[LDA] rhombohedral platinum cadmium fluoride (PtCdF6) [R-3]: static dielectric constant = 5.5
[HSE06] ScInN2 [R-3m]: calculated smallest direct gap = 3.642 eV